* a-HfO$_2$ functionalized with OH at 6.7 groups/nm², Cl atom (in Cl3Hf; bonded to Hf, and to Hf of the surface) of the adsorbed product of the step O-H* + HfCl4 → O-HfCl3* + HCl, coverage 0.84 per nm²: PBEsol ΔSCF on r²SCAN+rVV10 geometries (remark: its lab check passed, but had no case like this; one small patch, and a learned potential made the glass; the product may have lower forms) Cl 2p3/2 core-electron binding energy (CEBE) from the adsorbate-free substrate's vacuum level on a scale anchored to one measured line 203.26 eV
* CH$_2$CHCHCCH$_2$ on the Ni/Si-terminated NiSi(010) surface (b < a < c setting): RPBE//rev-vdW-DF2 (remark: the same calculation in rev-vdW-DF2 missed its lab check on binding energies) free energy of adsorption with harmonic vibrational contributions at 200 °C and 10 Pa -0.36 eV, free energy of adsorption with harmonic vibrational contributions at 300 °C and 10 Pa -0.04 eV, free energy of adsorption with harmonic vibrational contributions at 400 °C and 10 Pa 0.28 eV
* Y + In system (two neutral atoms in free space), lowest electronic state found, relative to the separate atoms: scalar-relativistic MP2 (remark: not checked against measurements) interaction potential at an internuclear distance of 0.4 Å 5361.1 eV, interaction potential at an internuclear distance of 0.45 Å 3794.5 eV, interaction potential at an internuclear distance of 0.5 Å 2779.4 eV, interaction potential at an internuclear distance of 0.6 Å 1601.6 eV, interaction potential at an internuclear distance of 0.7 Å 961.4 eV, interaction potential at an internuclear distance of 0.8 Å 575.4 eV
* CH$_3$C(CH$_2$)(CH$_3$)NH$_2$ on Ru(0001): rev-vdW-DF2 shortest C–Ru bond length between adsorbate and surface 2.17 Å, shortest H–Ru bond length between adsorbate and surface 1.92 Å, shortest N–Ru bond length between adsorbate and surface 2.19 Å, C–H bond length in the adsorbate 1.17 Å, length of the longest C-C bond within the adsorbed species 1.54 Å, C–N bond length in the adsorbate 1.50 Å
* amorphous multicomponent oxide with In, Ga and Zn cations in a mole ratio of 3:2:1, In atom (neighbours O at 2.06, 2.10, 2.12, 2.18, 2.28 and 2.43 Å; nearest metal Ga at 3.15 Å; 4.6 Å from the defect) at an O vacancy (charge +1; the missing O was bonded to 1 In and 2 Ga; nearest metals In at 2.1 Å, Ga at 2.2 Å, Ga at 2.4 Å, Ga at 3.2 Å and In at 3.8 Å): LAK on r²SCAN geometries (remark: a learned potential made the glass; this form is never the stable one in HSE06) s contribution to the local spin moment in the PAW sphere 0.002 electrons, l = 1 projected spin population in the atom's PAW augmentation sphere 0.001 electrons, spin-up minus spin-down d occupation in the atom's PAW sphere 0.000 electrons
* InGaZnO$_4$ with an amorphous structure, O atom (bonded to 1 In and 3 Zn; 3.90 Å from the defect) at an O vacancy holding one H (charge +1; as H on metal; the missing O was bonded to 1 In, 1 Ga and 1 Zn; nearest metals Ga at 1.8 Å, Zn at 2.1 Å, In at 2.4 Å, Zn at 3.0 Å and Ga at 3.5 Å): LAK on r²SCAN geometries (remark: such values missed their lab check; a learned potential made the glass; includes a lasting rearrangement of the glass) ¹⁷O C_Q 1.67 MHz
* the gas-phase dissociative ionization e⁻ + NbF5(NH3) → NbF4(NH3)⁺ + F + 2 e⁻: r²SCAN-D4//ωB97X-D3(BJ) (remark: not checked against measurements) thermochemical reaction threshold ΔE(0 K) 12.60 eV
* SiO$_2$ (amorphous, surface OH: 4.1 nm⁻²), band of the O-H stretch of hydrogen-bonded OH bonded to Si (the lower in wavenumber of 2 such; one mode per cell) at the reacting site after the step O-SiHCl2* + H2O → O-SiHCl(OH)* + HCl (earlier: SiHCl3 binds at O-H and loses Cl as HCl), 1.5 nm² cell: rev-vdW-DF2 (remark: not checked against measurements; one small patch, and a learned potential made the glass; the product may have lower forms) surface-normal component of the infrared intensity per cell 5.7 km/mol
* O-terminated TiN(111) (1 ML of O on the sites of the next N layer, with H on one third of the O atoms), Hf atom (bonded to 4 F, and to O of the surface) of intact adsorbed HfF4, coverage 1.08 per nm²: RPBE ΔSCF on r²SCAN+rVV10 geometries (remark: not checked against measurements; an idealized termination; less sure for a transition metal in a compound) Hf 4f7/2 binding energy shift relative to Hf bonded to 4 F in gas-phase HfF$_4$, with the work function of the adsorbate-free surface added -4.12 eV
* gas-phase dissociative electron attachment e⁻ + MoCl3(NMe2) → MoCl2(NMe2) + Cl⁻: B2GP-PLYP-D3(BJ)//ωB97X-D3(BJ) (remark: not checked against measurements) thermochemical reaction threshold ΔE(0 K) 0.01 eV
* bare RuAl(110), N atom (bonded to 2 C and Si, and to Ru of the surface; one of 2 alike) of intact adsorbed SiH(NMe2)3, coverage 1.00 per nm²: r²SCAN+rVV10 (remark: at best metastable, as a reacted form is lower) distance from N to its nearest bonded C neighbour 1.48 Å, d$_{max}$(N–C) 1.49 Å, N-Si bond distance 1.79 Å, N(adsorbate)-Ru(surface) bond distance 2.32 Å, z − z(top heavy atom of the adsorbate-free surface) 2.5 Å
* WCl$_4$ + Cl channel of gas-phase WCl$_5$ dissociation: ωB97M-V//ωB97X-D3(BJ) (remark: not checked against measurements) BDE at 0 K 2.65 eV
* gaseous Co(OAc)2, name: bis(acetato)cobalt: B2GP-PLYP-D3(BJ)//ωB97X-D3(BJ) (remark: not checked against measurements) VIE 9.85 eV, electron affinity (vertical) 0.50 eV
* gas-phase reaction Ba(NEt2)2 → Ba(NEt2) + NEt2: PBE0-D3(BJ) Ba-N bond length to the leaving ligand in the reactant 2.424 Å, total Mayer-Wiberg bond order to the leaving ligand 0.36, relaxed bond force constant k$_{relaxed}$ for the bond that dissociates 126 N/m, QTAIM charge of the leaving ligand in the reactant -0.75 e, electronic dissociation energy to unrelaxed fragments 263 kJ mol⁻¹
* the reaction SiHF* → SiH* + F* on Rh(111): harmonic transition-state theory on r²SCAN+rVV10//rev-vdW-DF2 (remark: the same calculation in rev-vdW-DF2 missed its lab check on barriers; the slab's lower magnetic state isn't used) 200 °C forward rate constant, log10(k/s⁻¹) 0.5, 300 °C forward rate constant, log10(k/s⁻¹) 2.6, 400 °C forward rate constant, log10(k/s⁻¹) 4.1, 300 °C reverse rate constant per site at unit coverages, log10(k/s⁻¹) 10.3
* diamond cubic Si [Fd-3m], Sn on Si's site next to interstitial F, charge 0, spin 1/2, about Cs symmetry, nucleus: Si with 4 Si at 2.33 to 2.37 Å, 3.22 Å from the atom with the most spin, mean of 2 alike: DFT-HSE06 (remark: this charge is never the stable one; probably depends on the cell's size) integrated spin magnetization in the atom's Voronoi volume 0.022 electrons, atomic s spin population ρ$_s$ (PAW sphere) 0.003 electrons, local p-channel spin population (PAW-sphere projection) -0.002 electrons, atomic d spin population ρ$_d$ (PAW sphere) 0.003 electrons